Relaxed structures from a DFT study of an Al vacancy near the interface of Si3N4 on the polar faces of Al0.25Ga0.75N

They can include metastable forms and reference structures, such as a clean host or a free molecule. Learned potentials proposed many of the starting structures, and made any amorphous part.

A periodic cell (Al19Ga55H21N146Si50, charge +3), relaxed in r2SCAN:
291
Lattice="11.4786 0 0 -0.4415 11.4701 0 -0.3003 -0.2072 23.7841" pbc="T T T"
H 7.206 10.327 0.009
N 10.184 1.204 0.458
N 0.045 6.669 0.495
N 9.165 4.409 0.656
N 6.981 1.988 0.801
N 3.821 2.724 0.837
N 0.741 3.527 0.821
N 6.085 5.032 0.768
N 2.121 8.918 0.826
N 10.56 9.695 0.792
N 4.295 11.092 0.778
N 8.291 7.369 0.908
N 5.228 8.047 0.9
N 1.625 0.432 0.965
N 3.087 5.804 0.997
N 7.446 10.425 0.987
Ga 8.744 2.492 1.198
Al 0.378 1.685 1.33
Ga 10.953 4.929 1.29
Ga 10.127 7.879 1.297
Al 9.231 10.961 1.276
Ga 6.524 0.28 1.423
Ga 3.356 0.9 1.435
Ga 5.677 3.198 1.391
Ga 2.557 4.085 1.446
Ga 7.833 5.573 1.425
Al 4.769 6.278 1.444
Ga 1.777 7.08 1.356
Al 0.828 10.195 1.409
Ga 6.975 8.636 1.522
Ga 3.894 9.342 1.489
N 8.795 2.509 3.241
N 10.972 4.935 3.174
N 9.208 10.913 3.198
N 0.325 1.767 3.268
N 1.748 7.135 3.344
N 10.089 7.858 3.251
N 0.851 10.091 3.324
N 6.521 0.215 3.374
N 3.478 0.967 3.388
N 5.646 3.328 3.362
N 2.531 4.058 3.44
N 7.844 5.533 3.387
N 4.827 6.328 3.371
N 6.94 8.605 3.435
N 3.895 9.335 3.415
Ga 0.714 3.588 3.801
Ga 9.276 4.303 3.779
Ga 1.668 0.461 3.904
Ga 10.071 1.183 3.92
Ga 6.996 2.021 3.903
Al 3.029 5.848 3.886
Ga 8.342 7.357 3.942
Ga 10.538 9.641 3.922
Ga 7.443 10.426 3.948
Ga 3.886 2.756 3.977
Al 6.089 5.056 3.957
Ga -0.032 6.649 3.986
Al 5.208 8.09 3.995
Al 2.134 8.874 3.996
Ga 4.335 11.153 4.03
N 11.229 3.425 5.623
N 10.017 3.705 5.606
N 2.998 5.86 5.835
N 1.666 0.51 5.887
N 10.045 1.037 5.881
N 7.017 1.971 5.89
N 3.904 2.757 5.93
N 6.097 5.04 5.856
N 0.026 6.715 5.86
N 8.342 7.375 5.889
N 5.183 8.142 5.883
N 2.186 8.886 5.897
N 10.531 9.627 5.873
N 7.388 10.439 5.907
N 4.357 11.159 5.985
Al 6.537 0.208 6.532
Ga 4.755 6.382 6.53
Al 1.695 7.122 6.495
Ga 10.162 7.83 6.534
Ga 6.951 8.674 6.51
Al 3.889 9.393 6.531
Ga 0.819 10.137 6.542
Ga 3.43 0.963 6.583
Ga 0.255 1.606 6.609
Ga 8.797 2.31 6.563
Ga 5.718 3.24 6.556
Ga 7.639 5.808 6.608
Ga 9.179 10.791 6.568
Ga 2.886 4.169 6.651
N 6.541 0.212 8.433
N 7.83 5.54 8.438
N 1.743 7.1 8.383
N 6.949 8.609 8.447
N 3.933 9.329 8.417
N 3.42 0.997 8.535
N 0.408 1.685 8.531
N 8.765 2.483 8.457
N 5.633 3.273 8.498
N 2.626 4.001 8.504
N 4.831 6.306 8.477
N 10.115 7.901 8.473
N 0.846 10.189 8.516
N 9.206 10.888 8.511
N 11.018 4.778 8.595
Ga 9.247 4.298 9.01
Ga -0.031 6.576 9.008
Ga 8.347 7.38 9.044
Al 5.224 8.091 9.046
Ga 10.085 1.202 9.149
Ga 6.985 1.982 9.114
Al 3.911 2.726 9.141
Ga 0.823 3.509 9.142
Al 6.095 5.013 9.085
Ga 3.009 5.843 9.132
Ga 2.156 8.86 9.117
Ga 7.424 10.398 9.105
Ga 4.314 11.127 9.078
Al 1.719 0.438 9.184
Ga 10.568 9.675 9.204
N 9.175 4.304 10.948
N 8.344 7.375 10.936
N 5.212 8.078 10.926
N 3.912 2.756 11.026
N 6.127 4.994 10.961
N -0.008 6.658 10.956
N 4.266 11.045 11.013
N 1.687 0.446 11.1
N 10.071 1.288 11.072
N 7.042 1.972 11.071
N 2.971 5.832 11.063
N 2.186 8.803 11.083
N 7.431 10.403 11.056
N 0.838 3.474 11.159
N 10.56 9.75 11.216
Ga 10.968 4.868 11.486
Ga 6.467 0.157 11.599
Al 8.788 2.575 11.589
Ga 7.866 5.613 11.589
Ga 4.79 6.271 11.574
Ga 10.109 7.895 11.61
Ga 6.984 8.592 11.576
Al 3.929 9.264 11.615
Ga 3.473 0.951 11.73
Al 0.357 1.695 11.681
Ga 5.68 3.219 11.651
Al 1.667 7.073 11.683
Ga 2.608 4.042 11.793
Ga 9.134 11.013 11.777
Ga 0.942 10.108 11.87
H 3.697 1.112 13.301
H 0.225 1.485 13.257
N 6.106 0.005 13.429
N 8.939 2.942 13.391
N 10.788 5.199 13.434
N 8.069 5.771 13.504
N 5.017 6.107 13.47
N 9.992 7.811 13.501
N 6.979 8.286 13.46
N 1.405 7.133 13.56
N 4.059 8.689 13.564
N 5.595 3.136 13.75
N 2.986 4.273 13.687
N 9.036 -0.013 13.805
H -0.022 4.528 13.841
N 1.569 9.816 13.814
Si 9.152 4.563 13.934
H 6.574 3.382 13.952
Si 8.395 7.419 14.016
H 4.26 9.625 13.957
Si -0.216 6.828 14.117
Si 5.491 7.629 14.057
Si 4.6 4.651 14.241
H 0.457 2.661 14.299
Si 2.386 8.339 14.319
H 9.338 10.966 14.36
Si 5.645 1.339 14.457
Si 6.975 11.169 14.487
Si 8.854 1.715 14.568
N 0.553 3.406 15.004
Si 2.159 3.927 15.149
Si 0.894 10.6 15.105
N 7.281 1.373 15.157
N 1.536 0.804 15.371
N 10.671 10.654 15.528
N 9.202 4.326 15.604
N 3.35 2.769 15.734
N 8.466 7.857 15.72
N 4.67 0.489 15.768
N 10.106 1.843 15.769
N 5.691 7.653 15.765
N 6.589 10.173 15.793
N -0.38 6.791 15.869
Si 10.615 3.466 16.03
N 4.735 4.839 15.966
N 2.813 8.047 16.013
Si -0.095 0.812 16.134
Si 3.032 1.178 16.129
H 9.037 5.122 16.206
N 1.961 5.275 16.263
Si 7.039 8.586 16.305
N 1.282 10.022 16.744
Si 9.808 7.586 16.75
Si 4.378 7.933 16.759
Si 5.28 10.876 16.778
H 6.446 2.075 16.944
Si 4.56 3.355 16.858
Si 0.494 5.759 17.011
Si 3.457 5.406 17.069
Si -0.369 10.2 17.148
N 4.235 9.591 17.372
N 11.079 4.215 17.47
Si 2.502 9.173 17.459
N 5.699 2.356 17.588
H 6.812 6.045 17.69
N 2.598 1.355 17.78
N 10.3 8.918 17.793
N -0.134 0.319 17.861
N 9.403 6.439 17.948
N 6.85 0.119 18.036
N 4.063 6.712 17.964
N 7.078 8.768 18.015
H 1.968 0.648 18.136
N 3.5 4.006 18.058
N 0.605 6.753 18.445
H 8.751 2.141 18.489
Si 7.93 5.992 18.644
Si 7.372 10.36 18.741
Si 2.669 2.73 18.796
Si 10.063 3.887 18.906
Si 5.916 1.268 19.023
N 9.644 2.208 18.972
N 8.358 4.43 19.197
Si 10.569 6.517 19.231
N 2.112 8.853 19.187
Si 10.361 0.688 19.269
N 8.979 10.676 19.356
Si 10.108 9.306 19.491
Si 6.501 8.13 19.577
Si 4.277 6.286 19.686
N 4.981 -0.067 19.819
N 1.298 3.028 19.819
Si 1.611 7.271 19.786
N 10.938 4.981 19.931
N 3.816 2.301 19.974
N 5.423 4.907 20.016
N 2.567 5.861 20.124
N 7.502 6.865 20.102
N 4.894 7.928 20.136
N 6.398 2.48 20.229
N 9.891 7.779 20.174
N 6.64 9.756 20.18
Si 7.11 4.047 20.287
N 2.141 0.321 20.351
Si 1.716 10.067 20.433
Si 1.135 4.656 20.463
N -0.029 9.886 20.455
Si 4.891 3.374 20.614
Si 3.771 0.741 20.651
Si 4.782 9.735 20.668
Si 1.125 1.594 20.9
N 10.986 0.935 20.989
H -0.393 10.695 20.977
Si 8.687 7.376 21.33
N 0.697 7.373 21.388
H 0.172 8.25 21.361
N 3.132 9.881 21.534
Si 7.26 10.096 21.777
N 8.362 0.288 22
N 7.338 4.325 22.026
N 0.781 4.835 22.178
N 9.545 6.027 22.201
N 8.2 8.745 22.188
H 7.553 0.84 22.311
N 4.066 0.947 22.332
Si 9.801 1.26 22.348
N 4.501 3.653 22.27
N 5.528 10.151 22.27
N 1.664 2.293 22.389
N 10.105 3.04 22.361
H 5.463 6.149 22.396
Si -0.164 6.251 22.472
Si 8.95 4.406 22.663
Si 5.76 4.757 22.791
Si 4.045 10.833 22.811
Si 3.414 2.417 22.894
Si 0.368 3.35 22.876
H 1.896 8.705 23.588
H 10.228 9.467 23.551
H 7.92 7.313 23.679
H 4.955 7.9 23.662

A periodic cell (Al19Ga55H21N146Si50, charge +3), relaxed in r2SCAN:
291
Lattice="11.4786 0 0 -0.4415 11.4701 0 -0.3003 -0.2072 23.7841" pbc="T T T"
H 7.275 10.32 0.022
N 10.175 1.205 0.5
N 0.015 6.617 0.566
N 9.143 4.398 0.68
N 6.962 1.978 0.81
N 3.8 2.72 0.84
N 6.065 5.03 0.763
N 10.542 9.67 0.844
N 4.276 11.077 0.776
N 0.717 3.532 0.858
N 8.296 7.365 0.94
N 5.225 8.045 0.904
N 2.095 8.895 0.858
N 1.598 0.429 1.017
N 3.07 5.806 1.038
N 7.454 10.422 1.012
Ga 8.72 2.49 1.208
Ga 10.13 7.844 1.338
Al 9.232 10.97 1.306
Ga 6.508 0.264 1.4
Ga 3.345 0.893 1.423
Al 0.369 1.699 1.365
Ga 5.656 3.195 1.371
Ga 10.895 4.866 1.387
Ga 7.809 5.561 1.425
Al 4.755 6.275 1.437
Ga 1.75 7.051 1.375
Al 0.813 10.187 1.423
Ga 2.542 4.083 1.455
Ga 6.971 8.632 1.524
Ga 3.882 9.329 1.482
N 9.224 10.932 3.243
N 0.337 1.804 3.329
N 8.748 2.5 3.259
N 5.62 3.318 3.345
N 10.86 4.822 3.345
N 10.108 7.81 3.344
N 0.84 10.081 3.345
N 6.502 0.183 3.36
N 3.47 0.951 3.385
N 2.525 4.059 3.445
N 7.79 5.537 3.366
N 4.816 6.337 3.368
N 1.691 7.101 3.423
N 6.946 8.605 3.446
N 3.873 9.308 3.419
Ga 1.664 0.461 3.895
Ga 10.068 1.243 3.922
Ga 6.945 1.992 3.883
Ga 0.741 3.589 3.928
Al 6.051 5.048 3.947
Al 3.044 5.837 3.883
Ga 8.313 7.327 3.948
Ga 10.535 9.638 3.926
Ga 7.441 10.429 3.945
Ga 3.871 2.744 3.961
Ga 9.095 4.249 4
Ga -0.051 6.534 3.969
Al 5.209 8.083 3.994
Al 2.116 8.86 3.99
Ga 4.321 11.134 4.015
N 6.091 5.022 5.837
N 3.052 5.863 5.837
N 1.651 0.519 5.894
N 10.074 1.282 5.887
N 6.948 1.937 5.869
N 3.862 2.745 5.914
N 8.356 7.279 5.896
N 5.203 8.141 5.881
N 2.148 8.861 5.9
N 10.538 9.611 5.89
N 7.429 10.441 5.907
N 4.349 11.134 5.975
N 0.641 3.892 6.061
N 0.062 6.236 6.073
Ga 8.698 2.567 6.416
Ga 7.899 5.438 6.401
Al 6.538 0.196 6.513
Ga 5.659 3.242 6.509
Ga 2.717 4.119 6.55
Ga 4.833 6.342 6.509
Al 1.852 7.117 6.518
Ga 6.985 8.629 6.491
Al 3.904 9.379 6.519
Ga 9.195 10.921 6.537
Ga 3.439 0.959 6.565
Ga 0.321 1.726 6.608
Ga 10.043 7.875 6.574
Ga 0.821 10.162 6.556
N 0.095 4.973 6.709
N -0.191 4.9 7.999
N 6.553 0.209 8.415
N 8.778 2.511 8.373
N 7.848 5.547 8.355
N 1.786 7.123 8.377
N 6.969 8.62 8.428
N 3.944 9.338 8.402
N 3.432 1.006 8.52
N 0.425 1.71 8.528
N 5.647 3.282 8.465
N 2.668 4.026 8.472
N 4.854 6.326 8.462
N 10.115 7.923 8.471
N 0.855 10.198 8.516
N 9.225 10.926 8.478
Ga 9.012 4.251 9.048
Al 6.101 5.03 9.036
Ga 0.022 6.715 8.999
Ga 8.317 7.357 9.011
Al 5.242 8.103 9.033
Ga 10.085 1.235 9.112
Ga 6.97 1.978 9.079
Al 3.94 2.74 9.117
Ga 0.955 3.461 9.122
Ga 3.067 5.838 9.121
Ga 2.192 8.898 9.133
Ga 7.44 10.407 9.088
Ga 4.327 11.137 9.073
Al 1.744 0.443 9.182
Ga 10.572 9.727 9.214
N 9.239 4.311 10.899
N 6.159 4.998 10.92
N 0.004 6.625 10.892
N 8.356 7.374 10.902
N 5.225 8.091 10.908
N 10.079 1.292 11.035
N 7.063 1.987 11.033
N 3.924 2.766 10.998
N 2.991 5.844 11.038
N 7.445 10.411 11.036
N 4.276 11.053 11.001
N 1.693 0.452 11.082
N 0.836 3.506 11.068
N 2.195 8.811 11.077
N 10.569 9.753 11.205
Ga 11 4.87 11.527
Ga 6.478 0.168 11.598
Al 0.365 1.704 11.639
Al 8.805 2.564 11.581
Ga 5.691 3.228 11.65
Ga 7.868 5.635 11.594
Ga 4.815 6.279 11.569
Ga 10.107 7.899 11.6
Ga 6.994 8.599 11.568
Al 3.947 9.272 11.626
Ga 3.482 0.965 11.727
Al 1.693 7.074 11.678
Ga 2.639 4.061 11.796
Ga 9.135 11.022 11.787
Ga 0.959 10.116 11.898
H 0.248 1.552 13.211
H 3.658 1.111 13.289
N 6.109 0.029 13.421
N 8.957 2.952 13.365
N 10.812 5.195 13.43
N 5.03 6.107 13.45
N 6.99 8.276 13.439
N 8.093 5.768 13.483
N 1.399 7.154 13.531
N 10.004 7.809 13.479
N 4.068 8.695 13.552
N 5.591 3.146 13.72
N 2.96 4.284 13.654
N 9.042 -0.004 13.79
N 1.577 9.832 13.808
H 6.56 3.404 13.947
H -0.004 4.526 13.872
Si 9.164 4.566 13.935
Si 8.405 7.42 14.011
H 4.267 9.624 13.963
Si -0.201 6.84 14.121
Si 5.498 7.62 14.051
Si 4.565 4.66 14.222
H 0.458 2.654 14.306
Si 2.389 8.343 14.32
H 9.341 10.978 14.358
Si 5.635 1.353 14.475
Si 6.974 11.186 14.488
Si 8.859 1.731 14.564
N 0.557 3.407 14.996
N 7.287 1.392 15.146
Si 2.18 3.906 15.127
Si 0.898 10.607 15.109
N 1.53 0.81 15.367
N 10.671 10.65 15.523
N 9.214 4.321 15.595
N 3.38 2.744 15.701
N 8.47 7.858 15.707
N 4.671 0.473 15.766
N 10.113 1.843 15.755
N 5.693 7.659 15.755
N 6.596 10.179 15.784
N 4.714 4.841 15.946
N -0.381 6.788 15.863
Si 10.629 3.462 16.035
N 2.811 8.047 15.999
Si -0.094 0.807 16.139
Si 3.027 1.184 16.14
H 9.03 5.102 16.211
N 1.954 5.262 16.243
Si 7.041 8.591 16.301
N 1.282 10.019 16.742
Si 4.542 3.349 16.848
Si 9.807 7.581 16.752
Si 4.373 7.931 16.751
Si 5.272 10.866 16.783
H 6.441 2.084 16.949
Si 0.504 5.752 17.012
Si 3.444 5.399 17.059
Si -0.371 10.194 17.147
N 4.242 9.579 17.381
N 11.078 4.211 17.476
Si 2.507 9.168 17.455
N 5.699 2.373 17.592
H 6.804 6.043 17.695
N 2.591 1.358 17.786
N 10.296 8.913 17.792
N -0.148 0.312 17.857
N 9.395 6.429 17.939
N 6.848 0.12 18.035
N 4.053 6.707 17.955
N 7.081 8.767 18.011
N 3.489 4.008 18.056
H 2.037 0.617 18.19
N 0.601 6.748 18.447
H 8.738 2.141 18.509
Si 7.922 5.991 18.65
Si 7.368 10.36 18.741
Si 2.663 2.736 18.795
Si 10.058 3.885 18.915
Si 5.913 1.275 19.018
N 9.639 2.205 18.977
N 8.35 4.428 19.203
Si 10.56 6.51 19.228
N 2.102 8.852 19.191
Si 10.354 0.681 19.268
N 8.974 10.669 19.362
Si 10.105 9.294 19.497
Si 6.493 8.124 19.574
Si 4.266 6.282 19.681
N 4.973 -0.063 19.821
N 1.29 3.03 19.833
Si 1.6 7.272 19.797
N 10.923 4.979 19.945
N 3.796 2.306 19.988
N 5.415 4.906 20.034
N 2.556 5.863 20.139
N 7.49 6.861 20.105
N 4.885 7.926 20.131
N 6.39 2.476 20.244
N 9.892 7.769 20.176
N 6.634 9.752 20.18
Si 7.097 4.047 20.29
N 2.13 0.321 20.369
Si 1.707 10.066 20.435
Si 1.122 4.657 20.474
N -0.036 9.886 20.456
Si 4.883 3.37 20.616
Si 3.763 0.744 20.652
Si 4.773 9.733 20.659
Si 1.115 1.597 20.909
N 10.975 0.939 20.998
H -0.399 10.695 20.975
Si 8.682 7.377 21.324
N 0.695 7.373 21.432
H 0.152 8.237 21.384
N 3.126 9.875 21.536
Si 7.25 10.087 21.776
N 8.358 0.28 22.02
N 7.33 4.326 22.038
N 0.768 4.83 22.2
N 9.534 6.031 22.232
N 8.196 8.741 22.201
H 7.543 0.841 22.294
N 4.052 0.943 22.341
Si 9.794 1.258 22.348
N 4.487 3.651 22.277
N 5.522 10.145 22.274
N 1.639 2.288 22.415
N 10.09 3.036 22.391
H 5.45 6.158 22.402
Si -0.178 6.24 22.491
Si 8.938 4.408 22.677
Si 5.745 4.762 22.779
Si 4.033 10.824 22.8
Si 3.399 2.415 22.891
Si 0.348 3.351 22.899
H 1.86 8.662 23.618
H 10.182 9.425 23.602
H 7.958 7.326 23.709
H 4.959 7.906 23.666

A periodic cell (Al19Ga55H21N146Si50, charge +3), relaxed in r2SCAN:
291
Lattice="11.4786 0 0 -0.4415 11.4701 0 -0.3003 -0.2072 23.7841" pbc="T T T"
H 7.229 10.328 0.015
N 10.185 1.222 0.488
N 0.04 6.658 0.544
N 9.185 4.424 0.703
N 6.99 2.004 0.841
N 6.089 5.041 0.789
N 2.12 8.914 0.844
N 10.557 9.701 0.803
N 4.299 11.095 0.78
N 3.818 2.737 0.851
N 0.73 3.55 0.861
N 8.297 7.367 0.935
N 5.233 8.045 0.911
N 1.623 0.449 0.998
N 7.452 10.43 0.997
N 3.078 5.812 1.113
Ga 8.752 2.513 1.219
Ga 10.134 7.879 1.303
Al 9.233 10.983 1.276
Ga 6.527 0.285 1.41
Ga 3.365 0.909 1.424
Al 0.38 1.707 1.353
Ga 5.67 3.21 1.396
Ga 10.955 4.934 1.393
Ga 1.759 7.081 1.39
Al 0.83 10.207 1.394
Ga 2.544 4.079 1.48
Ga 7.838 5.566 1.457
Al 4.774 6.278 1.468
Ga 6.98 8.64 1.52
Ga 3.902 9.345 1.478
N 9.214 10.95 3.21
N 0.331 1.796 3.302
N 8.795 2.541 3.291
N 10.976 4.946 3.345
N 10.095 7.877 3.275
N 0.857 10.101 3.316
N 6.527 0.215 3.371
N 3.491 0.971 3.386
N 5.637 3.334 3.374
N 7.86 5.527 3.421
N 4.843 6.33 3.401
N 1.714 7.149 3.417
N 6.95 8.612 3.442
N 3.905 9.332 3.414
N 2.514 4.048 3.477
Ga 1.681 0.471 3.867
Ga 10.076 1.229 3.922
Ga 6.983 2.026 3.892
Ga 0.717 3.571 3.932
Ga 9.272 4.29 3.913
Al 3.031 5.842 3.857
Ga 8.339 7.356 3.944
Ga 10.541 9.681 3.892
Ga 7.448 10.435 3.939
Ga 3.881 2.76 3.989
Al 6.101 5.053 3.978
Al 5.221 8.088 4
Al 2.146 8.899 3.972
Ga 4.343 11.157 4.014
Ga -0.05 6.714 4.099
N 2.973 5.851 5.826
N 1.694 0.489 5.867
N 10.076 1.168 5.888
N 6.97 1.963 5.887
N 3.84 2.78 5.942
N 6.16 5.027 5.87
N 8.399 7.337 5.891
N 5.205 8.125 5.887
N 2.191 8.903 5.881
N 10.551 9.661 5.852
N 7.414 10.439 5.904
N 0.438 3.641 6.037
N 9.578 4.208 6.03
N 4.363 11.149 5.974
Al 1.791 7.171 6.439
Ga 10.242 7.817 6.395
Al 6.537 0.195 6.52
Ga 8.721 2.333 6.545
Ga 5.653 3.257 6.539
Ga 7.888 5.61 6.529
Ga 4.795 6.326 6.504
Ga 6.997 8.632 6.49
Al 3.923 9.387 6.513
Ga 0.833 10.156 6.527
Ga 9.194 10.842 6.538
Ga 3.451 0.97 6.565
Ga 0.328 1.592 6.587
Ga 2.579 4.111 6.559
N 10.812 4.176 6.679
N 10.88 4.453 7.97
N 1.73 7.077 8.315
N 6.534 0.192 8.422
N 8.732 2.436 8.448
N 7.817 5.541 8.422
N 10.117 7.883 8.373
N 6.956 8.601 8.428
N 3.934 9.317 8.398
N 3.418 0.989 8.521
N 0.401 1.641 8.516
N 5.623 3.269 8.486
N 2.603 3.999 8.477
N 4.818 6.299 8.456
N 0.849 10.17 8.498
N 9.204 10.88 8.483
Ga 9.102 4.246 8.984
Ga 8.328 7.357 8.998
Al 5.23 8.076 9.026
Ga 10.069 1.182 9.142
Ga 6.94 1.96 9.114
Al 3.907 2.731 9.116
Ga 0.9 3.409 9.111
Al 6.086 5.015 9.058
Ga 3.032 5.805 9.102
Ga 0.024 6.826 9.055
Ga 2.188 8.883 9.113
Ga 7.416 10.385 9.096
Ga 4.314 11.122 9.077
Al 1.735 0.411 9.182
Ga 10.562 9.702 9.189
N 9.226 4.294 10.875
N 6.138 4.985 10.936
N -0.006 6.614 10.907
N 8.359 7.371 10.892
N 5.215 8.072 10.902
N 3.903 2.752 11
N 2.972 5.828 11.024
N 7.428 10.397 11.043
N 4.262 11.036 11.004
N 1.681 0.43 11.079
N 10.069 1.268 11.056
N 7.039 1.97 11.059
N 0.813 3.481 11.063
N 2.183 8.786 11.059
N 10.562 9.733 11.188
Ga 10.973 4.841 11.52
Ga 6.462 0.154 11.612
Al 0.354 1.682 11.649
Al 8.79 2.561 11.572
Ga 7.87 5.613 11.569
Ga 4.798 6.264 11.569
Ga 10.087 7.896 11.614
Ga 6.984 8.58 11.563
Al 3.937 9.254 11.617
Ga 3.468 0.949 11.73
Ga 5.67 3.216 11.659
Al 1.694 7.055 11.689
Ga 2.618 4.044 11.792
Ga 9.12 11.002 11.793
Ga 0.949 10.097 11.891
H 0.262 1.541 13.223
H 3.633 1.096 13.29
N 6.098 0.023 13.434
N 8.958 2.947 13.36
N 10.809 5.192 13.424
N 6.984 8.267 13.436
N 8.09 5.762 13.467
N 5.012 6.107 13.451
N 1.396 7.151 13.534
N 9.998 7.807 13.487
N 4.061 8.692 13.546
N 5.581 3.141 13.727
N 2.95 4.279 13.651
N 9.038 -0.013 13.793
N 1.57 9.828 13.802
H 6.551 3.403 13.945
H -0.007 4.524 13.865
Si 9.159 4.562 13.928
H 4.263 9.625 13.948
Si 8.396 7.409 14.009
Si 5.491 7.617 14.05
Si -0.206 6.835 14.122
Si 4.555 4.657 14.222
H 0.455 2.658 14.308
Si 2.387 8.344 14.322
H 9.337 10.972 14.365
Si 5.637 1.354 14.485
Si 6.97 11.185 14.492
Si 8.86 1.729 14.559
N 0.553 3.41 14.999
N 7.29 1.392 15.146
Si 2.177 3.907 15.13
Si 0.9 10.612 15.105
N 1.535 0.814 15.37
N 10.673 10.657 15.519
N 9.21 4.324 15.59
N 3.38 2.75 15.707
N 8.465 7.851 15.707
N 4.673 0.481 15.776
N 10.112 1.845 15.754
N 5.691 7.662 15.753
N 6.598 10.181 15.79
N 4.712 4.847 15.946
N -0.383 6.788 15.862
Si 10.624 3.466 16.036
N 2.812 8.052 15.999
Si -0.091 0.813 16.137
Si 3.029 1.19 16.148
H 9.021 5.106 16.204
N 1.955 5.265 16.245
Si 7.04 8.591 16.303
N 1.283 10.022 16.737
Si 9.806 7.584 16.751
Si 4.373 7.937 16.752
Si 5.276 10.871 16.788
Si 4.545 3.357 16.851
H 6.445 2.093 16.953
Si 0.505 5.756 17.012
Si 3.445 5.406 17.06
Si -0.369 10.2 17.143
N 4.244 9.585 17.382
N 11.076 4.217 17.475
Si 2.509 9.177 17.455
N 5.705 2.384 17.597
H 6.809 6.048 17.704
N 2.597 1.365 17.795
N 10.296 8.92 17.787
N -0.143 0.319 17.855
N 9.399 6.435 17.943
N 6.854 0.129 18.037
N 4.056 6.714 17.956
N 7.085 8.772 18.013
N 3.495 4.016 18.06
H 2.04 0.627 18.199
N 0.607 6.757 18.442
H 8.746 2.15 18.51
Si 7.929 5.998 18.659
Si 7.375 10.367 18.74
Si 2.67 2.746 18.802
Si 10.066 3.894 18.92
Si 5.923 1.287 19.022
N 9.647 2.213 18.98
N 8.359 4.437 19.214
Si 10.568 6.52 19.227
N 2.108 8.864 19.19
Si 10.362 0.69 19.27
N 8.981 10.678 19.361
Si 10.112 9.304 19.494
Si 6.501 8.133 19.578
Si 4.274 6.292 19.684
N 4.981 -0.047 19.825
N 1.296 3.041 19.835
Si 1.608 7.282 19.793
N 10.934 4.99 19.946
N 3.802 2.323 20.001
N 5.426 4.919 20.042
N 2.564 5.873 20.137
N 7.499 6.873 20.112
N 4.892 7.936 20.133
N 9.903 7.78 20.175
N 6.641 9.763 20.18
N 6.398 2.488 20.252
Si 7.11 4.057 20.305
N 2.14 0.334 20.377
Si 1.716 10.078 20.436
Si 1.132 4.67 20.474
N -0.028 9.9 20.45
Si 4.893 3.385 20.626
Si 3.773 0.759 20.66
Si 4.783 9.746 20.661
Si 1.125 1.611 20.915
N 10.984 0.952 21.001
H -0.392 10.708 20.971
Si 8.694 7.392 21.326
N 0.709 7.389 21.423
H 0.166 8.253 21.375
N 3.137 9.89 21.538
Si 7.264 10.103 21.775
N 8.367 0.298 22.014
N 7.348 4.334 22.056
N 0.784 4.848 22.201
N 9.548 6.048 22.233
N 8.211 8.759 22.197
H 7.549 0.861 22.275
N 4.064 0.959 22.348
Si 9.803 1.277 22.347
N 4.506 3.665 22.292
N 5.534 10.16 22.274
N 1.653 2.306 22.419
N 10.104 3.055 22.393
H 5.471 6.166 22.423
Si -0.161 6.262 22.486
Si 8.959 4.427 22.691
Si 5.767 4.77 22.801
Si 4.048 10.839 22.803
Si 3.413 2.432 22.901
Si 0.362 3.37 22.903
H 1.891 8.671 23.604
H 10.201 9.464 23.562
H 7.935 7.291 23.702
H 4.963 7.886 23.673
